Pa2F9 (I-43m): calculated and measured properties

Density: lab: 6.83 g/cm³ (bcc) | calculated: DFT-r2SCAN 6.81 g/cm³